Formula & Symmetry & System & Theory & Remark & Result \\
\hline
Na2ZnTiS4 & I-4 & - & r²SCAN & - & bulk modulus 36 GPa \\
ThCoGe2 & Cmcm & (131) surface & RPBE & on (131), next to Co and Th & energy of H2's fragments side by side in RPBE -0.21 eV \\
WSi2O7 & P4bm & - & HSE06 & - & calculated band gap 4.78 eV \\
Tl2Ce4O11 & P2_1/c, monoclinic & - & r²SCAN & - & energy of formation -2.74 eV per atom \\
hexagonal Li2O2 & P6_3/mmc, hexagonal & - & r²SCAN & - & hole self-trapping energy 0.83 eV; depth of the self-trapped hole's level 2.21 eV \\
MgBe2P2 & P-3m1, trigonal & elements: metals & r²SCAN & - & energy of the cheapest swap of two unlike atoms 2.24 eV \\
Ti4ON & I41md & - & HSE06 & - & calculated band gap 0.00 eV \\
stannite Cu2ZnGeS4 & I-42m & - & B3LYP & - & energy of formation -0.59 eV per atom \\